First-principles data

We ran r2SCAN on HSE06 geometries on Ca on Hf's site next to Zr on Hf's site in monoclinic HfO2 [P21/c] (charge -1, spin 1/2, about C1 symmetry, nucleus: Hf with 7 O at 1.97 to 2.27 Å, 2.12 Å from the atom with the most spin) (remark: this charge is never the stable one; the isotropic part lacks core polarization) and found that its Hf-177 isotropic HFCC is -19.2 MHz and its axial part (A∥ − A_iso)/2 of the ¹⁷⁷Hf hyperfine tensor is 1.85 MHz.